Crystal	Case	Functional	Remark	Result
regular O atom near the interface of SiO2 on 4H-SiC(1-100)	2.0 Å into the amorphous SiO2 from interface 1, total charge +1, reaction: among the atoms of H in a bond of the channel, a step that breaks C-H and forms O-H	r2SCAN	one path at one site in one model; a more direct path may be much lower; not checked against measurements	forward activation energy 1.71 eV
O vacancy in the near-interface region of SiO$_{2}$ on strained Si$_{0.75}$Ge$_{0.25}$(001) (matched to Si)	2.0 Å into the amorphous SiO2 from interface 1, total charge 0, reaction: Si-Si + HF → Si-F + H-Si	r2SCAN	one path at one site in one model; may include a change elsewhere in the stack; not checked against measurements	forward activation energy 1.05 eV; reverse activation energy 2.54 eV; ΔE$_{rxn}$ -1.49 eV
ordinary near-interface As–As bond in Al$_{2}$O$_{3}$/GaAs(001) (As-terminated substrate)	1.5 Å into the GaAs from interface 2, the lower As-terminated (001) face of GaAs against Al2O3, total charge 0, reaction: among the atoms of As-As + H2, a step that breaks As-As, As-H, As-H, O-Al and Al-H and forms As-H, As-H and As-H	RPBE	one path at one site in one model; a more direct path may be much lower; more than one step, with one saddle converged; not checked against measurements	forward activation energy 0.80 eV; reverse activation energy 1.06 eV